DFT results

Sn2HfGeAs4 in Cm by r2SCAN -> hole effective mass (harmonic mean over directions) 0.701 m0